compound, space group, functional, remark, ΔE_f [eV per atom]
rhombohedral SrMgC2O6, #148, r2SCAN meta-GGA, -, -2.36
rhombohedral Pb2CdSnTe4 (lead cadmium tin telluride), #160, DFT-LDA, -, -0.31
rhombohedral NaTlO2 (sodium thallium oxide), #160, DFT (PBEsol), -, -1.10
Mg2Pd, P-3m1, PET-OMat-S (machine-learned potential), -, -0.50
tetragonal intermetallic LaPd2Au, #123, r²SCAN+D3(BJ)-ATM+SOC, -, -0.75
orthorhombic Cd2PbSe2S2, #42, r2SCAN meta-GGA, -, -0.49
BaCa3Pb8, R32, HSE06 hybrid DFT, -, -0.21
orthorhombic intermetallic Y2Cu2Ga, #65, DFT-LDA, doubtful: it includes the strain energy of another functional's geometry, -0.40
tetragonal K2BaPtO4 (potassium barium platinum oxide), #119, HSE06 hybrid DFT, -, -1.35
monoclinic ordered Mg0.5Cd0.5SnO3, #6, AM05, -, -1.66
LaCuO2, P63/mmc, r2SCAN meta-GGA, -, -2.55
SbNO, P32, r2SCAN meta-GGA, doubtful: two programs disagree under PBEsol, -0.08
orthorhombic Al2PAsO8, #65, r2SCAN meta-GGA, -, -2.35
CaHN, I4mm, PET-OMAD-S (machine-learned potential), -, -0.85
fluorite-type PtSn2, #225, rev-vdW-DF2, -, -0.32
Sc4FeRu3, Im-3m, r2SCAN meta-GGA, -, -0.42
monoclinic Al2In2SnO8 (aluminum indium tin oxide), #12, DFT-LDA, doubtful: it includes the strain energy of another functional's geometry, -2.51
CdHgZn4Se6, P3m1, DFT (PBEsol), -, -0.55
tetragonal intermetallic ScZrCoZn, #99, DFT (PBEsol), -, -0.33
tetragonal TiPdNi2Ge2 (titanium palladium nickel germanide), #99, DFT (PBEsol), -, -0.51
WAlSe4, C2/m, optB88-vdW, doubtful: it includes the strain energy of another functional's geometry, -0.48
MgZn4Te5, I-4, optB88-vdW, doubtful: it includes the strain energy of another functional's geometry, -0.54
trigonal Hf2PtTe6 (hafnium platinum telluride), #164, optB88-vdW, -, -0.70
rhombohedral AgVO3 (silver vanadium trioxide), #148, DFT (PBEsol), -, -1.67